Calculated properties

Mg3HfBe2B26 (space group P1)
functional: r²SCAN+rVV10
modulus of elasticity in shear: 166 GPa
Young's modulus E: 379 GPa

La2Pt6Si (space group P4mm)
functional: LDA
modulus of elasticity in shear: 57 GPa
Young's modulus E: 154 GPa